compound	symmetry	method	result
manganese palladium germanide (Mn7Pd6Ge5)	P-62m, #189	DFT (r2SCAN)	largest atomic magnetic moment 4.10 μB; magnetic polarization J 0.74 T; absolute value of the spin polarization at E_F 12 %; min(E_non-FM) − E_FM -8 meV per magnetic atom
CsRuCl6	R-3	r2SCAN+rVV10	calculated bandgap 1.1 eV
sodium rhodium fluoride (NaRhF6)	I-4m2, #119	hybrid DFT (HSE06)	net magnetic moment μ 0.0 μB/atom
lanthanum lutetium yttrium sulfide (LaLu2Y2S5)	I4/mmm, #139	DFT (r2SCAN)	calculated density 6.43 g/cc; energy relative to competing phases 51 meV/atom; atomization energy per atom 5.74 eV atom⁻¹; density of states at the Fermi level 0.47 per eV per atom